First-principles data

LDA on r2SCAN+rVV10 geometries gives a shorted capacitor of polar (Pca21) HfO2 (001) between W-ended WN(0001) electrodes (8 cation planes thick, NiAs-type WN strained to fit the film, abrupt single-domain model, polarization counted from cubic fluorite) (remark: the same calculation in HSE06 missed its lab check; the electrode is strained by up to 6.7%) an n-type SBH (polarization away from the interface) of 1.32 eV, a φ_Bn at the interface where P points from the film into the electrode of 1.70 eV, a hole barrier height for polarization directed away from the interface of 2.99 eV and a hole Schottky barrier height with polarization pointing toward the interface of 2.61 eV. PBEsol ΔSCF on r2SCAN geometries gives interstitial Mg in diamond cubic Si (Fd-3m) (charge +2, atom: Si with 4 Si at 2.34 to 2.44 Å and 1 Mg at 2.50 Å, 2.5 Å from the defect) (remark: such values missed their lab check; one k-point can split like atoms by about 0.3 eV; the frozen core may make Si's shifts 10 to 20% too large) a Si 2p core-level shift relative to the perfect crystal of 0.93 eV.